Task: estimate the rev-vdW-DF2//r2SCAN+rVV10 result for the reaction Zn(acac)2* → Zn vacancy + Zn(acac)2(g) at a top Zn atom (originally bonded to 5 F) on ZnF2(101) surface (A = 1.32 nm² per surface cell) (remark: not checked against measurements; a state may be metastable).
Answer: desorption energy of the etching product 2.67 eV